First-principles data

Task: estimate the transition-state theory on r2SCAN+rVV10 result for a single Ag atom adsorbed at a close-packed step of Mo(110) (remark: this method missed its lab check on barriers; the slab's magnetism may be an artefact).
Answer: Γ_hop per path on the terrace at 25 °C 7.1e+08 s⁻¹, Γ_hop per path on the terrace at 100 °C 2.8e+09 s⁻¹, Γ_hop per path on the terrace at 250 °C 1.3e+10 s⁻¹ and Γ_hop per path on the terrace at 400 °C 3.1e+10 s⁻¹

Q: What does scalar-relativistic r2SCAN give for the isolated neutral N–Fe diatomic system (unrestricted formalism, lowest electronic state obtained)?
A: The expectation value of the total spin-squared operator S² at r = 0.4 Å is 3.75, the expectation value of the total spin-squared operator S² at r = 0.45 Å is 3.75, the expectation value of the total spin-squared operator S² at r = 0.5 Å is 3.75, the expectation value of the total spin-squared operator S² at r = 0.6 Å is 0.75, the expectation value of the total spin-squared operator S² at r = 0.7 Å is 0.75 and the expectation value of the total spin-squared operator S² at r = 0.8 Å is 0.75.

Task: estimate the LDA result for wurtzite GaN alloyed with Li and Zr at 4.17% and 8.33% of the cation sites, respectively (no applied stress, one quasirandom Ga₄₂Zr₄Li₂N₄₈ supercell, single-domain homogeneous reversal by way of the h-BN-type structure) (remark: not checked against measurements).
Answer: ferroelectric switching barrier 354.4 meV per formula unit, reaction energy of polarization switching, E_final − E_initial, without dopant rearrangement -0.6 meV per formula unit and spontaneous polarisation along c, taken as half the switched charge 131.1 μC/cm2

Task: estimate the LAK on r2SCAN geometries result for an O atom (bonded to 1 In, 1 Ga and 1 Zn; to 2 In, 1 Ga and 1 Zn without the defect; 3.43 Å from the defect) at interstitial H (charge -1; as a hydroxyl; nearest metals Zn at 2.3 Å, In at 2.4 Å, In at 2.7 Å, In at 2.8 Å and In at 3.0 Å) in amorphous oxide with a metal composition of In:Ga:Zn = 3:1:2 (remark: such values missed their lab check; a learned potential made the glass; metals trap two of the electrons, and in HSE06 such forms are almost never as stable as charge +1; includes a lasting rearrangement of the glass).
Answer: ¹⁷O NMR quadrupolar coupling parameter C_Q 3.16 MHz

Q: What does r2SCAN-D4//ωB97X-D3(BJ) give for the gas-phase ligand exchange MoO2Br2 + Al(N(CH3)2)3 → MoO2(N(CH3)2)Br + Al(N(CH3)2)2Br (remark: not checked against measurements)?
A: The molar reaction enthalpy ΔrH at T = 298 K is -68.1 kJ mol⁻¹.

Task: estimate the HSE06 on r2SCAN+rVV10 geometries result for a t-HfO₂ (110) slab in vacuum (P42/nmc, 8 cation layers) (orientation given in the axes of a 3.6 × 3.6 × 5.2 Å cell, both faces clean) (remark: this method missed its lab check; it may have no barrier to the lower form; only metastable; the k-mesh can miss a band edge).
Answer: average bulk-referenced IP of the two surfaces 8.95 eV

Q: What does r2SCAN-D4//PBE0-D3(BJ) give for the gas-phase reaction Al(CH3CH(CH2)CH3)2Cp → AlH(CH3CH(CH2)CH3)Cp + CH3C(CH2)CH3 (remark: the same calculation in ωB97M-V missed its lab check)?
A: The enthalpy change for the reaction at 298 K is 103.3 kJ mol⁻¹.

Task: estimate the dielectric-dependent range-separated hybrid r2SCAN result for Te-substitutional F in freestanding ML 2H-WTe₂ (remark: such values missed their lab check).
Answer: donor level (0/+) above Ev 0.86 eV, donor level (0/+) below Ec 1.04 eV, vacuum-aligned ε(+1/0) -4.34 eV, acceptor level (-/0) above Ev 1.51 eV, acceptor level (-/0) below Ec 0.39 eV and vacuum-aligned ε(0/-1) -3.69 eV